Computed values

| formula | symmetry | case | method | remark | result |
|---|---|---|---|---|---|
| CaVO3(OH) | P1 | - | an optimally tuned hybrid | - | calculated band gap 6.1 eV |
| 3-fold coordinated V$_{O}$ in HfO$_{2}$ for Δμ(O) = −1.9 eV | - | - | VASP (HSE06 single points, Freysoldt) | Fermi level 2 eV below the conduction edge | formation energy 4.33 eV |
| PtAgH | P6$_{3}$mc | - | r²SCAN | - | magnetic moment 0.0 μB per atom |
| LaPt$_{2}$Al$_{2}$ | P4/nmm | - | r²SCAN | - | magnetic moment 0.0 μB per atom |
| AgAlO$_{2}$ | P6$_{3}$/mmc | - | HSE | - | calculated least direct gap 4.08 eV |
| ZnNH | P213 | - | r²SCAN | - | density 3.83 g/cm³; cohesive energy 3.09 eV/atom |
| Gd$_{5}$Pt$_{2}$Sb | I4/mcm | hydrogen interstitial | r²SCAN | - | binding energy of one added H atom 0.96 eV; volume that one added H atom takes up 1.1 Å³; change of the cell's net moment with one H atom added -0.81 μB |
| hexagonal CoNiP | - | (11$\bar{2}$1) face | RPBE | - | adsorption energy of N by RPBE -0.28 eV; adsorption energy of O by RPBE 0.04 eV; adsorption energy of N less that of O by RPBE -0.32 eV |